Computed values

- tetragonal AuCa8Pt5 (I-4), neutral Pt-site vacancy (V_Pt) (site 1 of 2), 28 atoms per supercell: DFT-r2SCAN density of electronic states g(E) within roughly 0.4 eV on either side of the Fermi level 0.407 states/eV per atom
- ZrIr2Pd (P4/mmm): DFT-PBEsol density of electronic states g(E) within roughly 0.4 eV on either side of the Fermi level 0.676 states/eV per atom
- monoclinic Ag3Al8Y3 (C2/m), Si-for-Al substitution (Si_Al) (5-fold site), 1/16 substitution: DFT-HSE06 density of electronic states g(E) within roughly 0.4 eV on either side of the Fermi level 0.317 states/eV per atom
- IrRh (R-3m), neutral Rh vacancy, 32-atom cell: DFT-HSE06 density of electronic states g(E) within roughly 0.4 eV on either side of the Fermi level 0.802 states/eV per atom
- triclinic Ge3Sn4 (P1): DFT (LDA) density of electronic states g(E) within roughly 0.4 eV on either side of the Fermi level 0.086 states/eV per atom
- monoclinic Cu4SnZn8 (C2/m): r2SCAN+D3(BJ) density of electronic states g(E) within roughly 0.4 eV on either side of the Fermi level 0.284 states/eV per atom
- tetragonal GaIr2Ti (P4/mmm), Hf-for-Ti substitution (Hf_Ti), 1/8 substitution: DFT-PBEsol density of electronic states g(E) within roughly 0.4 eV on either side of the Fermi level 0.483 states/eV per atom
- CoPdNi2 (I-4m2), neutral Ni vacancy (site 1 of 2), 32-atom cell: DFT-r2SCAN density of electronic states g(E) within roughly 0.4 eV on either side of the Fermi level 1.072 states/eV per atom, spin polarization near EF -72.58 %, net μ_spin per cell 30.29 μ_B, maximum local spin moment 2.163 μ_B